formula & space group & theory & hole conductivity effective mass (directional harmonic mean) [m_e] & ω_max(Γ) of the simulation cell [cm-1] & ΔH_mix relative to Ba₂SrIn₂As₄ (C2/m) and Ba₂SrIn₂P₄ (C2/m) [meV per atom] \\
\hline
Ba2SrIn2As3P & Cm & r2SCAN meta-GGA & 0.573 & 245.8 & 5.711 \\